{"formula": "a-InGaZnO4 cooled at a rate of 3 × 10¹² K/s", "case": "Ga atom (bonded to 4 O; 3.89 Å from the defect) at an O vacancy (charge 0; the missing O was bonded to 3 In; nearest metals In at 1.9 Å, In at 2.0 Å, In at 2.1 Å, Zn at 2.9 Å and Ga at 3.4 Å)", "xc": "DFT-r2SCAN", "remark": "not checked against measurements; a learned potential made the glass; with the core hole its sign may differ", "initial-state Ga 1s binding-energy shift (relative to its element's mean in the defect-free film) [eV]": 0.48, "initial-state Ga 1s binding-energy shift (relative to the same atom without the defect) [eV]": -0.09}